Q: What does r2SCAN+D3(BJ) give for TaNbO2Br4I2 [#8] (remark: doubtful: the cell and its end members may not have kept one structure)?
A: The alloy formation enthalpy from the C2/m parent compounds NbOBr2I and TaOBr2I is -0.109 meV per atom.